First-principles data

PBEsol run on Ag5Mg intermetallic (R32) (remark: without LO-TO splitting) finished: highest zone-center phonon = 225 cm-1
PET-OMAD-S+D3(BJ) (machine-learned potential) run on ZrSSe (P63mc) finished: formation energy = -1.50 eV/atom